Relaxed structures from a DFT study of these cases:
- tetrakis(dimethylamido)molybdenum adsorbed on a full inhibitor layer of bis(dimethylamino)dimethylsilane (bound by SiMe2(NMe2)2 + H* → SiC4H12N* + C2H7N; 2.1 per nm²) on amorphous SiO2 with 4.1 OH per nm²
- the reaction O-H* + Mo(NMe2)4 → O-Mo(NMe2)3* + HNMe2 (Mo(NMe2)4 = tetrakis(dimethylamido)molybdenum) at a full inhibitor layer of bis(dimethylamino)dimethylsilane (bound by SiMe2(NMe2)2 + H* → SiC4H12N* + C2H7N; 2.1 per nm²) on amorphous SiO2 with 4.1 OH per nm²
- the reaction O-[C4H12NSi]* + Mo(NMe2)4 → O-Mo(NMe2)3* + [C4H12NSi]NMe2 (Mo(NMe2)4 = tetrakis(dimethylamido)molybdenum) at a full inhibitor layer of bis(dimethylamino)dimethylsilane (bound by SiMe2(NMe2)2 + H* → SiC4H12N* + C2H7N; 2.1 per nm²) on amorphous SiO2 with 4.1 OH per nm²
- tetrakis(dimethylamido)molybdenum adsorbed on a full inhibitor layer of bis(dimethylamino)dimethylsilane (bound by SiMe2(NMe2)2 + H* → SiC4H12N* + C2H7N; 2.1 per nm²), less one molecule per cell, on amorphous SiO2 with 4.1 OH per nm²
- the reaction O-H* + Mo(NMe2)4 → O-Mo(NMe2)3* + HNMe2 (Mo(NMe2)4 = tetrakis(dimethylamido)molybdenum) at a full inhibitor layer of bis(dimethylamino)dimethylsilane (bound by SiMe2(NMe2)2 + H* → SiC4H12N* + C2H7N; 2.1 per nm²), less one molecule per cell, on amorphous SiO2 with 4.1 OH per nm²
- the reaction O-[C4H12NSi]* + Mo(NMe2)4 → O-Mo(NMe2)3* + [C4H12NSi]NMe2 (Mo(NMe2)4 = tetrakis(dimethylamido)molybdenum) at a full inhibitor layer of bis(dimethylamino)dimethylsilane (bound by SiMe2(NMe2)2 + H* → SiC4H12N* + C2H7N; 2.1 per nm²), less one molecule per cell, on amorphous SiO2 with 4.1 OH per nm²

They can include metastable forms and reference structures, such as a clean host or a free molecule. Learned potentials proposed many of the starting structures, and made any amorphous part.

A slab (C16H58MoN6O60Si31), relaxed in r2SCAN+rVV10 with the first 34 atoms held:
172
Lattice="12.0481 0 0 -0.1842 12.0409 0 0 0 30" pbc="T T F"
H 6.495 8.504 6
H 1.397 2.37 6.221
H 5.891 4.253 6.189
H 11.44 11.547 6.236
O 0.269 11.591 6.618
O 0.771 2.226 6.933
O 8.161 3.645 7.092
H 10.633 4.226 7.212
Si 6.606 3.958 7.436
Si 6.571 8.685 7.449
Si 0.771 0.764 7.654
O 7.192 10.182 7.744
H 2.94 4.14 7.884
Si 9.444 3.98 8.027
O 5.941 2.668 8.148
O 7.549 7.546 8.092
O 5.076 8.57 8.086
O 2.237 0.405 8.21
O 6.488 5.182 8.481
O 9.145 0.083 8.704
O 11.695 0.874 8.784
O 9.067 5.368 8.81
O 3.884 10.753 8.875
O 9.703 2.679 8.951
Si 7.654 6.183 8.968
Si 7.948 10.878 9.001
Si 3.326 0.06 9.346
Si 10.2 1.178 9.301
Si 4.285 9.267 9.312
O 8.806 9.659 9.647
O 2.968 8.441 9.835
O 6.863 11.426 10.101
O 5.329 9.28 10.562
O 2.308 11.819 10.685
Si 3.01 4.299 9.343
O 2.965 5.889 9.531
O 4.475 1.167 9.666
Si 5.374 2.517 9.674
O 4.391 3.752 9.989
O 1.806 3.576 10.159
O 7.298 6.464 10.515
Si 2.818 7.044 10.624
O 6.56 2.628 10.807
O 10.364 1.074 10.896
Si 9.209 9.459 11.205
O 1.392 6.845 11.38
O 10.711 9.97 11.401
O 11.759 3.25 11.61
O 4.114 7.061 11.619
Si 1.33 3.33 11.691
O 9.008 7.951 11.732
Si 7.12 11.481 11.704
O 9.105 3.146 11.858
Si 4.963 8.424 11.926
O 8.009 0.844 12.008
Si 10.515 2.286 11.955
Si 7.64 2.407 12.006
Si 7.649 7.09 11.956
Si 2.016 0.313 12.131
O 8.18 10.337 12.097
O 2.007 1.945 12.232
O 0.315 11.861 12.303
O 6.407 7.993 12.51
O 1.731 4.61 12.634
Si 11.478 10.576 12.687
O 5.891 11.366 12.747
Si 1.179 6.14 12.846
O 4.003 9.308 12.875
O 7.895 5.943 13.047
O 0.439 9.385 13.117
O 2.755 11.663 13.269
O 10.784 1.714 13.425
O 7.167 2.722 13.521
O 11.759 6.099 13.543
H 9.386 3.955 13.615
O 10.357 11.111 13.743
O 1.972 7.196 13.822
H 5.228 4.904 13.923
Si 3.388 10.338 13.968
Si 1.18 8.56 14.299
H 7.943 10.222 14.325
Si 5.99 11.315 14.404
Si 10.378 0.539 14.477
O 9.377 4.341 14.503
Si 8.562 5.754 14.517
O 8.837 0.913 14.822
H 11.812 3.755 14.771
O 9.626 6.954 14.788
H 5.555 7.918 14.793
Si 7.496 1.834 14.879
H 0.903 2.418 14.904
C 4.855 4.797 14.946
H 3.808 5.107 14.945
O 2.295 9.566 14.893
O 7.159 10.309 14.877
O 6.295 0.762 15.003
Si 11.22 6.688 15.016
O 4.573 10.78 14.954
H 1.457 4.071 15.123
H 4.899 3.735 15.196
C 0.63 3.39 15.317
O -0.006 8.092 15.279
O 11.316 0.391 15.749
O 7.455 5.66 15.678
C 5.419 7.663 15.844
H 7.779 3.668 16.097
Si 5.84 5.88 16.092
H 4.376 7.862 16.104
H 2.501 1.792 16.246
O 7.44 2.769 16.182
O 11.5 5.791 16.302
H 11.846 0.981 16.36
H 6.052 8.351 16.405
H 2.041 5.635 16.559
H 10.426 9.711 16.563
H 8.482 8.469 16.728
H 2.157 0.17 16.861
C 2.164 1.236 17.12
Si 0.223 3.276 17.127
H 2.932 4.194 17.105
H 10 2.311 17.192
H 9.951 4.073 17.226
C 2.289 5.023 17.426
N 0.827 1.663 17.533
H 5.448 3.396 17.451
C 10.479 3.2 17.607
H 8.406 6.963 17.639
C 10.696 9.364 17.567
N 5.59 5.477 17.74
C 8.791 7.977 17.659
H 11.778 9.444 17.66
N 10.236 7.995 17.795
H 2.903 1.38 17.92
N 1.057 4.554 18.088
H 2.872 5.623 18.125
H 2.238 7.567 18.078
Mo 11.471 6.536 18.205
C 5.543 4.123 18.256
H 10.221 10.048 18.286
H 5.609 7.47 18.419
H 8.315 8.524 18.489
H 0.19 11.883 18.472
C 0.394 0.913 18.706
H 10.347 3.182 18.69
H 6.45 3.868 18.821
H 8.718 5.483 18.818
C 5.602 6.454 18.81
H 1.967 9.158 18.798
H 4.687 4.008 18.936
H 11.436 1.206 19.003
C 1.9 8.075 18.979
H 2.228 3.249 19.309
N 0.541 7.691 19.304
C 1.444 4.013 19.4
H 4.708 6.34 19.44
H 6.476 6.335 19.464
H 1.067 1.057 19.561
N 10.596 5.703 19.744
C 9.169 5.453 19.807
H 2.597 7.844 19.799
H 0.586 3.568 19.9
H 1.832 4.818 20.029
H 0.084 9.59 20.129
H 8.964 4.457 20.228
C 0.032 8.523 20.387
H 8.661 6.187 20.451
H 11.044 8.268 20.602
C 11.18 5.408 21.043
H 0.172 5.72 21.084
H 11.12 4.339 21.298
H 0.63 8.381 21.298
H 10.63 5.947 21.827

A slab (C10H40MoN4O60Si30), relaxed in r2SCAN+rVV10 with the first 34 atoms held:
145
Lattice="12.0481 0 0 -0.1842 12.0409 0 0 0 30" pbc="T T F"
H 6.495 8.504 6
H 1.397 2.37 6.221
H 5.891 4.253 6.189
H 11.44 11.547 6.235
O 0.269 11.591 6.618
O 0.771 2.226 6.933
O 8.161 3.645 7.092
H 10.633 4.226 7.212
Si 6.606 3.958 7.436
Si 6.571 8.685 7.449
Si 0.771 0.764 7.654
O 7.192 10.182 7.744
H 2.94 4.14 7.884
Si 9.444 3.98 8.027
O 5.941 2.668 8.148
O 7.549 7.546 8.092
O 5.076 8.57 8.086
O 2.237 0.405 8.21
O 6.488 5.182 8.481
O 9.145 0.083 8.704
O 11.695 0.874 8.784
O 9.067 5.368 8.81
O 3.884 10.753 8.875
O 9.703 2.679 8.951
Si 7.654 6.183 8.968
Si 7.948 10.878 9.001
Si 3.326 0.06 9.346
Si 10.2 1.178 9.301
Si 4.285 9.267 9.312
O 8.806 9.659 9.647
O 2.968 8.441 9.835
O 6.863 11.426 10.101
O 5.329 9.28 10.562
O 2.308 11.819 10.685
Si 3.018 4.302 9.336
O 2.997 5.895 9.493
O 4.473 1.166 9.663
Si 5.369 2.516 9.669
O 4.393 3.753 9.989
O 1.815 3.592 10.161
O 7.296 6.472 10.511
Si 2.84 7.032 10.601
O 6.552 2.629 10.796
O 10.349 1.072 10.896
Si 9.188 9.474 11.219
O 1.412 6.808 11.339
O 11.747 3.254 11.548
O 10.666 10.018 11.484
O 4.13 7.05 11.598
Si 1.316 3.318 11.68
O 9.003 7.962 11.735
Si 7.096 11.491 11.708
O 9.08 3.156 11.834
Si 10.497 2.313 11.92
Si 4.969 8.415 11.927
O 7.985 0.853 12.017
Si 7.617 2.416 12.003
Si 7.654 7.086 11.955
Si 2.009 0.296 12.135
O 8.153 10.346 12.11
O 1.981 1.929 12.223
O 0.315 11.833 12.325
O 6.407 7.977 12.521
O 1.694 4.578 12.656
O 5.859 11.371 12.739
Si 1.162 6.12 12.8
Si 11.451 10.593 12.773
O 3.997 9.277 12.881
O 7.926 5.923 13.017
O 0.328 9.354 13.236
O 2.741 11.626 13.265
O 10.775 1.777 13.401
O 11.702 6.123 13.398
O 7.123 2.751 13.506
H 5.017 5.549 13.492
H 9.378 3.903 13.575
O 1.931 7.169 13.798
O 10.412 11.191 13.887
Si 3.369 10.302 13.972
H 5.01 3.969 14.269
H 7.925 10.268 14.332
C 4.788 5.026 14.423
Si 1.141 8.501 14.35
Si 5.954 11.329 14.399
Si 10.336 0.657 14.486
O 9.364 4.27 14.468
Si 8.551 5.679 14.498
H 3.714 5.129 14.595
O 8.782 0.961 14.787
O 9.631 6.848 14.842
Si 7.435 1.874 14.877
Si 11.233 6.532 14.94
O 2.276 9.517 14.89
O 7.136 10.339 14.879
O 6.247 0.783 14.98
O 4.552 10.761 14.952
H 5.981 8.147 15.236
O -0.003 7.944 15.36
O 7.385 5.577 15.6
O 11.256 0.749 15.811
Si 5.724 5.76 15.842
H 4.364 7.788 15.849
C 5.428 7.583 15.99
H 7.558 3.736 16.11
O 11.616 5.513 16.1
O 7.403 2.784 16.192
H 11.263 1.586 16.283
H 4.093 3.463 16.409
H 9.817 9.659 16.791
H 5.715 7.987 16.964
H 8.347 7.732 17.173
N 5.317 4.933 17.282
C 4.59 3.679 17.354
H 2.984 8.554 17.476
H 5.254 2.838 17.586
H 1.358 9.246 17.562
H 11.37 9.744 17.639
H 10.833 3.94 17.737
C 10.344 9.39 17.717
Mo 11.767 6.713 17.763
N 10.308 7.957 17.929
H 3.821 3.735 18.134
H 3.332 6.215 18.148
C 8.943 7.467 18.056
C 2.063 8.589 18.069
H 8.93 6.38 18.156
N 1.494 7.267 18.249
C 5.984 5.257 18.526
H 6.462 6.237 18.467
H 9.852 9.919 18.544
C 10.842 4.091 18.817
H 6.757 4.517 18.78
C 2.472 6.345 18.818
H 8.457 7.902 18.94
H 2.016 5.37 18.99
H 2.314 9.036 19.041
N 11.35 5.421 19.119
H 9.819 3.957 19.199
H 11.464 3.314 19.285
H 5.267 5.285 19.356
H 2.844 6.728 19.778
C 11.359 5.68 20.549
H 11.767 6.671 20.747
H 10.344 5.632 20.969
H 11.968 4.939 21.085
